First-principles data

HSE06 on r2SCAN geometries gives a Zn atom (bonded to 4 O; 3.69 Å from the defect) at an O vacancy (charge +2; the missing O was bonded to 1 In, 1 Ga and 1 Zn; nearest metals In at 2.1 Å, Zn at 2.2 Å, Ga at 2.4 Å, Zn at 2.9 Å and Zn at 3.0 Å) in InGaZnO₄ (amorphous) (remark: such values missed their lab check; a learned potential made the glass; the sign means little, as η is near 1) a ⁶⁷Zn NQCC (C_Q) of 10.8 MHz.